DFT results

Q: What does full matrix elements in PBEsol, on HSE06's bands give for GaSe in P-6m2 (carriers: electrons)?
A: The μ_n computed using full matrix elements is 490 cm²/Vs.

Q: What does full matrix elements in PBEsol, on HSE06's bands give for Cl2 Mg1 O2 Sr2 in #139 (carriers: both)?
A: The μ_n computed using full matrix elements is 39 cm²/Vs and the hole mobility calculated with full matrix elements is 4 cm²/Vs.